Calculated properties

Calculations on Mg2ZnBeTe4 (space group Pmn21) with r2SCAN+rVV10 yield a calculated electronic band gap of 2.44 eV.